Computed values

1. an adatom of I on free-standing monolayer 2H-MoS2: dielectric-dependent range-separated hybrid r²SCAN most stable charge state for E_F at midgap 0.00 e, upper limit of the stable charge-state range 1 e, minimum stable defect charge q_min -1 e
2. CO on Se's site in free-standing monolayer 2H-WSe2: HSE06 most stable charge state for E_F at midgap 0.00 e, upper limit of the stable charge-state range 0.00 e, minimum stable defect charge q_min -1 e